Simulation summary

1. tetragonal manganese platinum silicide (MnPt7Si2) (space group I4/mmm), (100) surface, 7.9 Å thick film: r2SCAN+rVV10 (remark: not the ground state) mean density of states in a window of roughly ±0.2 eV centred on EF 0.552 states/eV per atom, DOS spin polarization near EF -5.79 %, largest local spin magnetic moment μ_spin 4.369 μB
2. orthorhombic hafnium niobium titanium oxide (HfNb2TiO8) (space group Imm2), (100) surface, 10.1 Å thick film: HSE06 mean density of states in a window of roughly ±0.2 eV centred on EF 0.263 states/eV per atom
3. tetragonal intermetallic WRu4Al3 (space group I4/mmm): BEEF-vdW mean density of states in a window of roughly ±0.2 eV centred on EF 0.322 states/eV per atom
4. (100) monoclinic TiZrGeSi3 surface (space group C2), 8.7 Å thick film: r2SCAN+rVV10 mean density of states in a window of roughly ±0.2 eV centred on EF 0.449 states/eV per atom